DFT results

Formula & System & Method & Remark & Position of the reacted slab's lowest empty electronic state relative to E_vac after release of any product gas [eV] \\
\hline
β-Si3N4(0001) surface with 6.0 OH/nm² and 6.0 NH/nm² & reaction O-H* + AlMe3 → O-AlMe2* + CH4 (first ligand exchange), A_cell = 1.50 nm² & HSE06-D3(BJ)//r2SCAN+rVV10 & one edge is a state of the slab's back & -1.79 \\
amorphous SiO2 with a surface OH density of 4.1 nm⁻² & reaction O-H* + O-B(OiPr)2* → (O)2B(OiPr)* + iPrOH (later ligand exchange; following O-H* + B(OiPr)3 → O-B(OiPr)2* + iPrOH; the grafted B is bonded to one O of the surface), A_cell = 1.45 nm² & HSE06-D3(BJ)//r2SCAN+rVV10 & one patch of a glass that a learned potential made & -1.36 \\
Si(100)-(2×1):H (one H per dimer atom) & reaction Si-H* + AlMe3 → Si-Me* + AlHMe2 (ligand's swap with surface hydrogen), A_cell = 1.18 nm² & HSE06-D3(BJ)//r2SCAN+rVV10 & its k-points omit Γ, so the gap may be too wide & -3.23 \\
hydroxylated α-Al2O3(0001) surface bearing 15.3 bridging OH per nm² & reaction O-H* + SnMe4 → O-SnMe3* + CH4 (first ligand exchange), A_cell = 1.37 nm² & HSE06-D3(BJ)//r2SCAN+rVV10 & - & -0.81 \\